Q: What does DFT-PBE give for 4H-silicon carbide (relaxed from P63mc polymorph 1)?
A: The relative energy vs. the sphalerite-type polymorph is -0.54 meV atom⁻¹.

Q: What does WC give for rock salt magnesium selenide?
A: The relative energy vs. the sphalerite-type polymorph is -52.49 meV atom⁻¹.

Task: estimate the DFT (LDA) result for wurtzite aluminum antimonide (space group P6_3mc).
Answer: relative energy vs. the sphalerite-type polymorph 3.38 meV atom⁻¹

Q: What does PET-MAD-S 1.6 (machine-learned potential) give for zinc selenide (space group P4/nmm) (remark: doubtful: it includes the strain energy of another functional's geometry)?
A: The relative energy vs. the sphalerite-type polymorph is 194.0 meV atom⁻¹.

Q: What does DFT-PBEsol give for ZnO (space group P42/mnm)?
A: The relative energy vs. the sphalerite-type polymorph is 24.65 meV atom⁻¹.

Task: estimate the DFT-PBEsol result for NiAs-type beryllium selenide.
Answer: relative energy vs. the sphalerite-type polymorph 434.0 meV atom⁻¹

Q: What does GFN1-xTB (tight binding) give for gallium phosphide (space group P-6m2)?
A: The relative energy vs. the sphalerite-type polymorph is 503.5 meV atom⁻¹.

Task: estimate the PET-MAD-S 1.6 (machine-learned potential) result for ordered Sn0.5Ge0.5 (space group P6_3mc).
Answer: relative energy vs. the sphalerite-type polymorph 10.99 meV atom⁻¹

Task: estimate the DFT-r2SCAN result for greenockite (cadmium sulfide) (remark: doubtful: it includes the strain energy of another functional's geometry).
Answer: relative energy vs. the sphalerite-type polymorph -2.73 meV atom⁻¹

Task: estimate the DFT-PBEsol result for zinc telluride (space group P6_3/mmc) (remark: doubtful: it includes the strain energy of another functional's geometry).
Answer: relative energy vs. the sphalerite-type polymorph 259.8 meV atom⁻¹

Task: estimate the DFT (LDA) result for mercury selenide (space group P6_3/mmc) (remark: doubtful: it includes the strain energy of another functional's geometry).
Answer: relative energy vs. the sphalerite-type polymorph 147.9 meV atom⁻¹

Task: estimate the GFN1-xTB (tight binding) result for gallium nitride (space group P6_3/mmc).
Answer: relative energy vs. the sphalerite-type polymorph 441.1 meV atom⁻¹

Task: estimate the DFT (LDA) result for BeS (space group P63/mmc) (remark: doubtful: it includes the strain energy of another functional's geometry).
Answer: relative energy vs. the sphalerite-type polymorph 385.8 meV atom⁻¹

Task: estimate the GFN1-xTB (tight binding) result for indium phosphide (space group P-6m2).
Answer: relative energy vs. the sphalerite-type polymorph 170.3 meV atom⁻¹

Q: What does GFN1-xTB (tight binding) give for B1 indium nitride (Pmmn before relaxation)?
A: The relative energy vs. the sphalerite-type polymorph is 133.6 meV atom⁻¹.

Q: What does DFT-PBE give for wurtzite indium antimonide (space group P6_3mc)?
A: The relative energy vs. the sphalerite-type polymorph is 9.36 meV atom⁻¹.

Task: estimate the DFT (LDA) result for gallium arsenide (space group P6_3/mmc) (remark: doubtful: it includes the strain energy of another functional's geometry).
Answer: relative energy vs. the sphalerite-type polymorph 304.0 meV atom⁻¹

Task: estimate the DFT-PBE result for wurtzite cadmium selenide (remark: doubtful: it includes the strain energy of another functional's geometry).
Answer: relative energy vs. the sphalerite-type polymorph 1.45 meV atom⁻¹

Q: What does DFT-PBE give for B1 aluminum nitride (remark: doubtful: it includes the strain energy of another functional's geometry)?
A: The relative energy vs. the sphalerite-type polymorph is 148.3 meV atom⁻¹.

Q: What does rSCAN give for wurtzite aluminum arsenide?
A: The relative energy vs. the sphalerite-type polymorph is 6.49 meV atom⁻¹.

Q: What does SCAN give for wurtzite beryllium telluride?
A: The relative energy vs. the sphalerite-type polymorph is 6.31 meV atom⁻¹.

Q: What does DFT-r2SCAN give for boron phosphide (space group Fm-3m) (remark: doubtful: it includes the strain energy of another functional's geometry)?
A: The relative energy vs. the sphalerite-type polymorph is 1201 meV atom⁻¹.

Task: estimate the DFT-PBEsol result for wurtzite MgTe (space group P63mc).
Answer: relative energy vs. the sphalerite-type polymorph -1.75 meV atom⁻¹